Q: What does B3LYP-D4/C-PCM give for the first saddle point on the aqueous path for Si-N bond cleavage in Si(NH$_{2}$)(OH)$_{2}$-NH$_{2}$, a cluster model of silicon nitride, by OH⁻ with N(CH$_{3}$)$_{4}$⁺ (3 further explicit waters, etchant at 1 mol/L, its parts already together, associative path; at this point: Si-O forms and H transfer)?
A: The Si–N(leaving group) distance is 1.714 Å, the unsigned wavenumber of the imaginary mode is 135 cm-1, the silicon–oxygen separation along the forming bond is 2.538 Å and the attack angle relative to the bond to the leaving group is 79 degrees.

Q: What does B3LYP-D4/C-PCM give for intermediate 1 for Si-N scission in Si(OH)$_{3}$-NHSiH$_{3}$ (Si3N4 cluster model) by aqueous OH⁻ (6 further explicit waters, etchant at 1 mol/L, associative path; at this point: adduct)?
A: The Si–N(leaving group) distance is 1.747 Å.

Task: estimate the B3LYP-D4/C-PCM result for the third intermediate in the aqueous cleavage of the Si-N bond of SiF3-N(SiH3)2 (a cluster model of silicon nitride) by water (6 further explicit waters, in pure water, associative path; at this point: adduct).
Answer: Si–N(leaving group) distance 1.989 Å, d(Si–O) of the new bond 1.633 Å and ∠(new ligand–central atom–leaving group) 89 degrees

Q: What does B3LYP-D4/C-PCM give for the fourth transition state in the aqueous cleavage of the Si-N bond of Si(NHSiH3)2(NH2)-NHSiH3 (a cluster model of silicon nitride) by F⁻ with NH4⁺ (3 further explicit waters, etchant at 1 mol/L, its parts already together, associative path; at this point: Si-N breaks)?
A: The Si–N(leaving group) distance is 2.578 Å and the unsigned wavenumber of the imaginary mode is 105 cm-1.

Task: estimate the B3LYP-D4/C-PCM result for the intermediate in the aqueous cleavage of the Si-N bond of Si(OSiH3)2(NH2)-NHSiH3 (a cluster model of silicon oxynitride) by OH⁻ with N(CH3)4⁺ (3 further explicit waters, etchant at 1 mol/L, its parts already together, associative path; at this point: adduct).
Answer: Si–N(leaving group) distance 1.741 Å

Task: estimate the B3LYP-D4/C-PCM result for the second intermediate for Si-N bond breaking in wet etching of silicon nitride by aqueous OH⁻ (cluster model SiF$_{3}$-NHSiH$_{3}$) (6 further explicit waters, etchant at 1 mol/L, associative path; at this point: adduct).
Answer: Si–N(leaving group) distance 1.822 Å

Task: estimate the B3LYP-D4/C-PCM result for the first transition state in the aqueous cleavage of the Si-N bond of SiF3-N(SiH3)2 (a cluster model of silicon nitride) by acid hydrolysis with H3O⁺ (2 further explicit waters, etchant at 1 mol/L, associative path; at this point: Si-O forms).
Answer: Si–N(leaving group) distance 1.684 Å, unsigned wavenumber of the imaginary mode 71 cm-1, silicon–oxygen separation along the forming bond 2.480 Å and attack angle relative to the bond to the leaving group 82 degrees

Task: estimate the B3LYP-D4/C-PCM result for the Si(NHSiH$_{3}$)$_{2}$(OH)-NHSiH$_{3}$ cluster (model of silicon nitride) at the second transition state of aqueous Si-N cleavage by HF with HCl (3 further explicit waters, etchant at 1 mol/L, its parts already together, associative path; at this point: H transfer).
Answer: Si–N(leaving group) distance 1.997 Å